First-principles data

NbMoF6 (Fm-3m) by HSE12s → net magnetic moment μ 0.12 μ_B/atom
ordered Mg0.25Zn0.75Se (P3m1) by PET-OMat-S (machine-learned potential) → average volume per atom 24.4 Å³ per atom
Ba2Nb5O9 (P4/mmm), +0.75% biaxial strain in the (100) plane by HSE06 → D(E) averaged from about 0.4 eV below to about 0.4 eV above E_F 0.113 states/eV per atom, energy difference ΔE with respect to the unstrained lattice 1.982 meV atom⁻¹, average of the two in-plane principal stresses (tension taken as positive) 3.103 GPa
Sr2HfTiSe6 (P4mm) by WC → D(E) averaged from about 0.2 eV below to about 0.2 eV above E_F 0.190 states/eV per atom
PbMoSe4 (P-1) by r2SCAN → average volume per atom 26.4 Å³ per atom
Ta2IrNi8 (C2/m), +1.5% biaxial strain in the (001) plane by r2SCAN → average volume per atom 12.2 Å³ per atom
KYS2 (R-3m) by r2SCAN → Debye temperature (elastic) 352.8 K
Cs2LiCrH6 (P-3m1), spins alternating (10-10) planes by vdW-DF2 → net magnetic moment μ 0.00 μ_B/atom
Mn6ZnGeN2 (P4/mmm) by PBEsol+DMFT → maximum long-time d-shell magnetic moment in the paramagnetic phase 1.937 μB, maximum instantaneous local moment of a d shell 2.624 μB
Nb7Co6 μ phase, at 12 GPa by r2SCAN → a-axis lattice constant 4.871 Å, c-axis length 25.45 Å, density 9.563 g cm⁻³, average distance from each atom to its closest neighbor 2.486 Å, d_min(Nb–first shell) 2.459 Å, maximum first-shell bond length around niobium 3.091 Å
Zr2Pb (I4/mcm) by WC → D(E) averaged from about 0.2 eV below to about 0.2 eV above E_F 0.556 states/eV per atom
BaYSe2F (P4/mmm) by PBEsol → heat of formation -2.55 eV per atom
Mg2Zn3STe4 (R3m) by LDA → electron effective mass m* 0.15 mₑ
C11H24Cl6Tl2Te2 (P-1) by r2SCAN+D3(BJ)-ATM → computed direct band gap 2.759 eV
Mo3S4Se2 (Cm), +1.5% biaxial strain in the (001) plane by GFN1-xTB (tight binding) (remark: doubtful: it relaxed to a cell whose proportions differ from the given one's by over 8%) → electron effective mass m* 0.86 mₑ
FeCo5Li2 (I4/mmm), -2.4% uniaxial strain along [100] by PBEsol → D(E) averaged from about 0.2 eV below to about 0.2 eV above E_F 1.007 states/eV per atom, near-E_F spin polarization -65.15 %, highest spin moment of any atom 2.474 μB, energy difference ΔE with respect to the unstrained lattice 3.359 meV atom⁻¹, σ (uniaxial, tension positive) -4.054 GPa
Rb2SnH5F (I4mm) by LDA → computed energy band gap 1.51 eV
D022 NbAl3 by GW (G0W0@PBE) → computed energy band gap 0.00 eV; vs experiment: NbAl3 (tI8 (Al3Ti type), I4/mmm): band gap = 0 eV (a metal, no gap)
V8CrW3 (C2/m) by PBEsol → a-axis lattice constant 8.633 Å, b 6.011 Å, c-axis length 6.606 Å, density 10.36 g cm⁻³, average distance from each atom to its closest neighbor 2.535 Å, angle β between the conventional lattice vectors a and c 108.9 deg
Mo3ZrS7Te (Pm) by r2SCAN+D3(BJ) → heat of formation -1.03 eV per atom
hexagonal GaS by DD-PBE0 → computed direct band gap 2.843 eV; vs experiment: smallest direct gap = 3.05 eV (hexagonal)
C14H18Ag2Cl4N2 (C2/m), +3% biaxial strain in the (001) plane, other dimensions held by HISS (remark: doubtful) → electron effective mass m* 1.53 mₑ
O1-NiO2 (P-3m1) by rVV10 → elastic stiffness coefficient c33 49.70 GPa, elastic stiffness coefficient c44 11.95 GPa, Hill-averaged Poisson ratio 0.255
ZnHfO3 (Pnma) by HSE06 → computed energy band gap 4.73 eV